Computed values

Crystal & Symmetry & Theory & Formation energy [eV/atom] \\
\hline
Nd2SbO2 & I4/mmm & r2SCAN & -2.8 \\
ScCaAs & I4/mmm, tetragonal & PBEsol & -1.0 \\
YSb$_3$Te$_6$ & P2$_1$/m, monoclinic & r2SCAN & -0.5 \\
AlFeNb & Cmcm, orthorhombic & BEEF-vdW & -0.3 \\